Calculated properties

amorphous InGaZnO4 with 6.9 OH per nm², surface Ga atom (bonded to 4 O, and to Cl of the adsorbate; 1.0 Å below the adsorbate-free surface's top heavy atom) beside the adsorbed product of the step O-H* + HfCl4 → O-HfCl3* + HCl, coverage 0.86 per nm²
functional: PBEsol ΔSCF on r2SCAN+rVV10 geometries
remark: its lab check passed, but had no case like this; one small patch, and a learned potential made the glass; the surface is metastable, as it has a lower form; the product may have lower forms
ΔE_B(Ga 2p3/2) relative to the substrate line: 0.83 eV